| compound | theory | remark | result |
|---|---|---|---|
| surface reaction Ti(N(CH3)2)(ads) → Ti(ads) + N(CH3)2(ads) on Ti5Si3(0001), Si/Ti-terminated | harmonic transition-state theory on rev-vdW-DF2 | this method missed its lab check on barriers; the program warned about an electronic state | log10 of the forward rate constant in s⁻¹ (200 °C) 5.6; log10 of the forward rate constant in s⁻¹ (300 °C) 6.9; log10 of the forward rate constant in s⁻¹ (400 °C) 7.8; log10 of the backward rate constant in s⁻¹ (300 °C, per site at unit coverages) 7.1 |
| cyclo[CH(SiI3)CHCHCHCH]* → C5H5* + SiI3* on the Si-terminated (011) surface of MnP-type RhSi (b < a < c) | harmonic transition-state theory on rev-vdW-DF2 | this method missed its lab check on barriers; a reactant or product has no intact minimum | log10 of the forward rate constant in s⁻¹ (200 °C) 3.3; log10 of the forward rate constant in s⁻¹ (300 °C) 5.2; log10 of the forward rate constant in s⁻¹ (400 °C) 6.6; log10 of the reaction probability per collision from the gas (300 °C) 0.0 |
| H elimination from adsorbed cyclo[CH2CH2CH2CHCH] to adsorbed cyclo[CH2CH2CHCHCH] plus adsorbed H on the Al-terminated RuAl(100) surface | harmonic transition-state theory on rev-vdW-DF2 | this method missed its lab check on barriers | log10 of the forward rate constant in s⁻¹ (200 °C) 4.8; log10 of the forward rate constant in s⁻¹ (300 °C) 6.2; log10 of the forward rate constant in s⁻¹ (400 °C) 7.3; log10 of the backward rate constant in s⁻¹ (300 °C, per site at unit coverages) 6.8; log10 of the reaction probability per collision from the gas (300 °C) -2.6 |
| COOH(a) → COH(a) + O(a) on the Mo(111) facet | harmonic transition-state theory on r2SCAN+rVV10//rev-vdW-DF2 | the same calculation in rev-vdW-DF2 missed its lab check on barriers | log10 of the forward rate constant in s⁻¹ (200 °C) 2.8; log10 of the forward rate constant in s⁻¹ (300 °C) 4.6; log10 of the forward rate constant in s⁻¹ (400 °C) 5.8; log10 of the backward rate constant in s⁻¹ (300 °C, per site at unit coverages) -1.6 |
| the reaction CCHCH2CHC* + O* → CCHCHCHC* + OH* on Ir(111) | harmonic transition-state theory on r2SCAN+rVV10//rev-vdW-DF2 | the same calculation in rev-vdW-DF2 missed its lab check on barriers; a much lower path may exist | log10 of the forward rate constant in s⁻¹ (200 °C, per site at unit coverages) -0.8; log10 of the forward rate constant in s⁻¹ (300 °C, per site at unit coverages) 1.7; log10 of the forward rate constant in s⁻¹ (400 °C, per site at unit coverages) 3.4; log10 of the backward rate constant in s⁻¹ (300 °C, per site at unit coverages) 3.9 |
| reaction TiF4* + Al* → TiF3* + AlF* on Al-terminated γ-TiAl(110) | harmonic transition-state theory on r2SCAN+rVV10//rev-vdW-DF2 | the same calculation in rev-vdW-DF2 missed its lab check on barriers; the saddle is only one stage's, and another may be higher; DFT didn't follow the whole path; the slab's lower magnetic state isn't used | log10 of the forward rate constant in s⁻¹ (200 °C, per site at unit coverages) 7.8; log10 of the forward rate constant in s⁻¹ (300 °C, per site at unit coverages) 8.7; log10 of the forward rate constant in s⁻¹ (400 °C, per site at unit coverages) 9.3 |
| Ru(CH2CHCHCH2)(CO)3(a) → Ru(CH2CHCHCH)(CO)3(a) + H(a) on the Ru(0001) facet | harmonic transition-state theory on optB88-vdW//rev-vdW-DF2 | the same calculation in rev-vdW-DF2 missed its lab check on barriers | log10 of the forward rate constant in s⁻¹ (200 °C) 10.7; log10 of the forward rate constant in s⁻¹ (300 °C) 11.1; log10 of the forward rate constant in s⁻¹ (400 °C) 11.4; log10 of the backward rate constant in s⁻¹ (300 °C, per site at unit coverages) 7.7; log10 of the reaction probability per collision from the gas (300 °C) 0.0 |
| formation of MoF4* and NH* from Mo(NH)F4* on the Mo/N-terminated (001) facet of β-phase Mo2N | harmonic transition-state theory on r2SCAN+rVV10//rev-vdW-DF2 | the same calculation in rev-vdW-DF2 missed its lab check on barriers | log10 of the forward rate constant in s⁻¹ (200 °C) -3.7; log10 of the forward rate constant in s⁻¹ (300 °C) -0.7; log10 of the forward rate constant in s⁻¹ (400 °C) 1.4 |
| surface reaction CCCC_ads → CCC_ads + C_ads at the Al/Rh-terminated (110) surface of RhAl | harmonic transition-state theory on rev-vdW-DF2 | this method missed its lab check on barriers | log10 of the forward rate constant in s⁻¹ (200 °C) -11.5; log10 of the forward rate constant in s⁻¹ (300 °C) -7.3; log10 of the forward rate constant in s⁻¹ (400 °C) -4.3; log10 of the backward rate constant in s⁻¹ (300 °C, per site at unit coverages) 5.0 |
| the reaction MoH(Cp)* → MoH* + (Cp)* on Si-terminated hexagonal MoSi2(10-11) | harmonic transition-state theory on RPBE//rev-vdW-DF2 | the saddle has no imaginary mode on a rigid slab | log10 of the forward rate constant in s⁻¹ (200 °C) -15.1; log10 of the forward rate constant in s⁻¹ (300 °C) -10.2; log10 of the forward rate constant in s⁻¹ (400 °C) -6.7; log10 of the backward rate constant in s⁻¹ (300 °C, per site at unit coverages) 9.3 |
| CH3N(C)CH* → CH3NCH* + C* on Rh(111) | harmonic transition-state theory on RPBE//rev-vdW-DF2 | - | log10 of the forward rate constant in s⁻¹ (200 °C) 3.1; log10 of the forward rate constant in s⁻¹ (300 °C) 4.8; log10 of the forward rate constant in s⁻¹ (400 °C) 6.0; log10 of the backward rate constant in s⁻¹ (300 °C, per site at unit coverages) 2.4 |
| decomposition of adsorbed CHCHCHCC to adsorbed CHCHCC and adsorbed CH on the Cu(111) surface | harmonic transition-state theory on RPBE//rev-vdW-DF2 | - | log10 of the forward rate constant in s⁻¹ (200 °C) -6.5; log10 of the forward rate constant in s⁻¹ (300 °C) -3.2; log10 of the forward rate constant in s⁻¹ (400 °C) -0.8; log10 of the backward rate constant in s⁻¹ (300 °C, per site at unit coverages) 9.8 |
| reaction W((CH3)3CN)2(N(CH3)2)2* + H* → W((CH3)3CN)2(N(CH3)2)* + HN(CH3)2* on W(110) | harmonic transition-state theory on RPBE//rev-vdW-DF2 | - | log10 of the forward rate constant in s⁻¹ (200 °C, per site at unit coverages) 0.7; log10 of the forward rate constant in s⁻¹ (300 °C, per site at unit coverages) 3.1; log10 of the forward rate constant in s⁻¹ (400 °C, per site at unit coverages) 4.8; log10 of the backward rate constant in s⁻¹ (300 °C, per site at unit coverages) -5.2 |
| the reaction CH3NCH2* → CH2NCH2* + H* on Ni/Si-terminated NiSi(111) | harmonic transition-state theory on RPBE//rev-vdW-DF2 | - | log10 of the forward rate constant in s⁻¹ (200 °C) 2.3; log10 of the forward rate constant in s⁻¹ (300 °C) 4.1; log10 of the forward rate constant in s⁻¹ (400 °C) 5.4; log10 of the backward rate constant in s⁻¹ (300 °C, per site at unit coverages) 3.0; log10 of the reaction probability per collision from the gas (300 °C) -1.9 |
| reaction Ta(N(CH3)2)(NH3)* → Ta(HN(CH3)2)(NH2)* on N-terminated ε-TaN(10-11) | harmonic transition-state theory on r2SCAN+rVV10//rev-vdW-DF2 | the same calculation in rev-vdW-DF2 missed its lab check on barriers | log10 of the forward rate constant in s⁻¹ (200 °C) 4.0; log10 of the forward rate constant in s⁻¹ (300 °C) 5.5; log10 of the forward rate constant in s⁻¹ (400 °C) 6.5; log10 of the backward rate constant in s⁻¹ (300 °C) 4.3 |
| the reaction SiClI* → SiCl* + I* on Co/Si-terminated CoSi(100) | harmonic transition-state theory on RPBE//rev-vdW-DF2 | - | log10 of the forward rate constant in s⁻¹ (200 °C) 10.1; log10 of the forward rate constant in s⁻¹ (300 °C) 10.5; log10 of the forward rate constant in s⁻¹ (400 °C) 10.8; log10 of the backward rate constant in s⁻¹ (300 °C, per site at unit coverages) 10.3 |